DFT results

NbTaSi in Fmmm
functional: DFT (r2SCAN)
calculated band-gap energy (incl. SOC): 0.00 eV

La4PtGa in P21/m
functional: DFT (r2SCAN)
calculated band-gap energy (incl. SOC): 0.00 eV

GaAu8Ag4 in Pmm2
functional: DFT (r2SCAN)
calculated band-gap energy (incl. SOC): 0.00 eV

Np3Te4 in I-43d
functional: r2SCAN+rVV10
calculated band-gap energy (incl. SOC): 0.00 eV